Calculated properties

* wurtzite aluminium nitride, pair made of a Ge-for-Al substitution and a Ti-for-Al substitution, charge -1, spin 1/2, about Cs symmetry, nucleus: Al with 4 N at 1.80 to 1.91 Å, 3.05 Å from the atom with the most spin, mean of 2 alike: PBEsol on HSE06 geometries (remark: the isotropic part lacks core polarization) isotropic component of the aluminum-27 hyperfine interaction -1.47 MHz, b(²⁷Al) = (A∥ − A_iso)/2 0.48 MHz